According to PBEsol, a (11-20)-oriented NbLiS$_3$ surface in No. 161 (12.6 Å film) (remark: doubtful: it includes the strain energy of another functional's geometry) has a surface formation energy of 0.40 J/m². According to HSE06@PBE, a (10-10)-oriented CdCsBr$_3$ surface in No. 194 (19.8 Å film) has an electron affinity χ of 2.43 eV.